DFT results

r2SCAN+rVV10 gives La5 Rh1 Te4 in Pccm, no. 49 (spin-restricted) a cell volume per atom of 32.6 Å^3/atom.
r2SCAN+rVV10 gives Al1 C1 S2 Ta2 in P6_3/mmc, no. 194 a cell volume per atom of 14.0 Å^3/atom.
r2SCAN gives B10 Hf2 O2 Rb1 Sc2 Y2 in P-6m2, no. 187 a cell volume per atom of 11.6 Å^3/atom.
r2SCAN+rVV10 predicts that InNbO3 in P4mm has a cell volume per atom of 14.6 Å^3/atom.
r2SCAN predicts that Ni1 Pd4 Sr1 Zn4 in P4/m, no. 83 has a cell volume per atom of 15.5 Å^3/atom.
r2SCAN predicts that Ba4 O12 Te2 Ti1 in R-3m, no. 166 has a cell volume per atom of 14.0 Å^3/atom.
HSEsol predicts that Al1 Bi1 Cu16 Si7 Te32 Zn7 in Cm, no. 8 has a cell volume per atom of 26.5 Å^3/atom.
r2SCAN predicts that N14 Re7 Zr2 in C222_1, no. 20 has a cell volume per atom of 11.5 Å^3/atom.
r2SCAN gives Gd2 O2 Se2 V1 in R-3m, no. 166 a cell volume per atom of 18.3 Å^3/atom.
r2SCAN predicts that B3 O6 Sb1 in R3, no. 146 has a cell volume per atom of 12.1 Å^3/atom.
r2SCAN predicts that ordered In1.75Ga0.25O3 in C2/c, no. 15 has a cell volume per atom of 12.7 Å^3/atom.
r2SCAN+U gives Fe8 Mo1 O28 P7 in P1, no. 1 a cell volume per atom of 11.4 Å^3/atom.
HSEsol gives In8Ga16AsN23 in Pm a cell volume per atom of 12.6 Å^3/atom.
r2SCAN gives ordered MgSn0.5Si0.5P2 in I-4, no. 82 a cell volume per atom of 22.8 Å^3/atom.
r2SCAN gives As1 Ge1 Si1 Te1 Zr2 in P4/nmm, no. 129 a cell volume per atom of 20.0 Å^3/atom.
r2SCAN+rVV10 gives Cu1 Hf1 In1 S4 in Imma, no. 74 a cell volume per atom of 20.3 Å^3/atom.